The reaction O-H* + HfCl4 → O-HfCl3* + HCl at a full inhibitor layer of benzotriazole (bound by benzotriazole + OH* → C6H4N3* + H2O; 2.1 per nm²), less one molecule per cell, on a-SiO₂ (4.1 OH/nm²) (1.45 nm² surface unit cell, gas-phase pressure of 10 Pa) was studied in transition-state theory on HSE06-D3(BJ)//r2SCAN+rVV10 (remark: not checked against measurements; one patch of a glass that a learned potential made; the reference layer relaxed to a lower form; the slab has a lower form; with estimated vibrations), where its Arrhenius activation energy Ea with the adsorbed state as initial state, T = 250 °C equals 1.26 eV, its decadic logarithm of the rate coefficient in s⁻¹ for reaction out of the adsorbed state at 250 °C equals 1.0, its base-10 logarithm of the reverse rate coefficient in s⁻¹ at 250 °C equals 11.0 and its log10 of the fraction of impinging molecules that react at 250 °C equals -2.5.
The reaction N-H* + MoCl5 → N-MoCl4* + HCl at a full inhibitor layer of CF3C2H4SH (bound by CF3C2H4SH + NH2* → C3H4SF3* + NH3; 3.4 per nm²), less one molecule per cell, on amorphous Si3N4 with 4.3 NH2 and 4.3 NH per nm² (1.16 nm² cell, gas at 10 Pa) was studied in transition-state theory on r2SCAN+rVV10 (remark: not checked against measurements; from a constrained structure, not a true saddle; its edge-sharing tetrahedra may be unusually reactive; one patch of a glass that a learned potential made; the reference layer relaxed to a lower form; the slab has a lower form; with estimated vibrations), where its Arrhenius activation energy Ea with the adsorbed state as initial state, T = 400 °C equals 0.93 eV, its log10 of the first-order pre-exponential factor for reaction of the adsorbed species in s⁻¹ at 400 °C equals 12.4, its decadic logarithm of the rate coefficient in s⁻¹ for reaction out of the adsorbed state at 400 °C equals 5.5 and its log10 of the fraction of impinging molecules that react at 400 °C equals -5.2.
Within transition-state theory on optB88-vdW//r2SCAN+rVV10, the reaction Ru(C6H6)(chd) → C12H13Ru* + H* (by C-H scission; Ru(C6H6)(chd) = (benzene)(1,3-cyclohexadiene)ruthenium) at a full inhibitor layer of bis(dimethylamino)dimethylsilane (bound by SiMe2(NMe2)2 → SiC6H17N2* + ½ H2; 1.9 per nm²) on pristine Ru(0001) (1.57 nm² surface unit cell, gas-phase pressure of 10 Pa) (remark: not checked against measurements; an unconfirmed saddle; the inhibitors move aside, over an unknown barrier; with estimated vibrations) is found to have an Arrhenius activation energy Ea with the adsorbed state as initial state, T = 250 °C of 0.98 eV, a decadic logarithm of the rate coefficient in s⁻¹ for reaction out of the adsorbed state at 250 °C of 3.5, a base-10 logarithm of the reverse rate coefficient in s⁻¹ at 250 °C of 6.3 and a log10 of the fraction of impinging molecules that react at 250 °C of -6.9.